Computed values

compound & space group & system & functional & result \\
\hline
La₅Ga₂Al intermetallic & I4/mcm, #140 & - & DFT-r2SCAN & highest-frequency Al NQR line 0.561 MHz \\
LiHo₃Ge₂O₈F₂ & C2/c, #15 & substitutional Sb impurity at the Ge site, at the allowed chemical potentials that minimize its formation energy & r2SCAN with HSE06 band edges & ΔE_f(q = +1) with the Fermi energy at the VBM -2.27 eV; ΔE_f(q = 0) with the Fermi energy at the VBM 2.02 eV; ΔE_f(q = -1) with the Fermi energy at the VBM 5.93 eV \\